Crystal  System  Theory  Remark  Result
a Si vacancy with added 4 H near the interface of SiO2 on Si0.75Ge0.25(001) strained to Si  3.5 Å into the Si0.75Ge0.25 from interface 1  DFT-HSE06  one site in one model; a nearby site is lower; a lower state of another sort isn't counted; includes a wider rearrangement of the stack; not checked against measurements  ΔE(passivation) with H2 molecules as the source or sink of atoms, for εF at midgap in Si0.75Ge0.25 (negative values exothermic) -2.84 eV
S on N's site with added H near the interface of Al2O3 on GaN(0001)  4.1 Å deep in GaN, interface 1, Ga-face (0001) GaN/Al2O3  DFT-HSE06  one site in one model; its depth differs with its charge; not checked against measurements  ΔE(passivation) with H2 molecules as the source or sink of atoms, for εF at midgap in GaN (negative values exothermic) 0.29 eV